Compound & System & Method & Remark & Activation energy relative to the separately adsorbed reactants [eV] \\
\hline
reaction Ir(cod)* + O* → Ir* + cyclo[CH(O)CH2CH2CHCHCH2CH2CH]* on Ir(211) & cod: 1,5-cyclooctadiene & r²SCAN+rVV10//rev-vdW-DF2 & the same calculation in rev-vdW-DF2 missed its lab check; a much lower path may exist; only an estimate, as no saddle converged; further bonds break past the saddle & 3.89 \\
cyclo[CH(O)CHCHCHCHCH](ads) + O(ads) → cyclo[CCHCH(O)CHCHCH](ads) + OH(ads) on Rh(211) & - & optB88-vdW//rev-vdW-DF2 & the same calculation in rev-vdW-DF2 missed its lab check; a lower minimum lies just before the saddle & 1.11 \\
reaction CH3N(C)CH2CHCH2* + O* → CH3N(C)CH2CCH2* + OH* on the Ni(111) surface & - & rev-vdW-DF2 & this method missed its lab check & 1.36 \\
cyclo[C(C(C)(CH2))CCHC(CH2)CHCH]* + O* → cyclo[C(C(C)(CH2))CCC(CH2)CHCH]* + OH* on Ru(10-15) & - & RPBE//rev-vdW-DF2 & a lower minimum lies just before the saddle & 1.61 \\
conversion of adsorbed NH3 and adsorbed oxygen into adsorbed NH2 and adsorbed OH on Al/Ir-terminated IrAl(110) & - & optB88-vdW//rev-vdW-DF2 & the same calculation in rev-vdW-DF2 missed its lab check; the saddle has no imaginary mode on a rigid slab & 0.88 \\
surface step NH3* + Cl* → NH2* + HCl* on an Mo(110) slab carrying 5.3 preadsorbed Cl atoms per nm² & periodic surface cell of 1.12 square nanometres & optB88-vdW//rev-vdW-DF2 & the same calculation in rev-vdW-DF2 missed its lab check on clean surfaces' barriers; the layer rearranges into a higher form than its reference, and a lower one may exist; a lower minimum lies just before the saddle & 1.58 \\
reaction Al(CH3)2* + CuCl* → Al(CH3)2Cl* + Cu* on Cu(111) & - & optB88-vdW//rev-vdW-DF2 & the same calculation in rev-vdW-DF2 missed its lab check; the path may rise further; a lower minimum lies just before the saddle; only an estimate, as no saddle converged; the top lies below the separated reactants or products & -0.07 \\
reaction Ti(Cp)* + H* → Ti* + CpH* on Al-terminated γ-TiAl(110) & - & RPBE//rev-vdW-DF2 & only an estimate, as no saddle converged & 2.74 \\
surface reaction RuF5(ads) + AlCl3(ads) → AlCl3F(ads) + RuF4(ads) on Al-terminated RuAl(100) & - & RPBE//rev-vdW-DF2 & - & 0.68 \\
surface reaction NH3_ads + Br_ads → NH2_ads + HBr_ads on Si-terminated tetragonal MoSi2(112) & - & rev-vdW-DF2 & this method missed its lab check; a lower minimum lies just before the saddle & 1.25 \\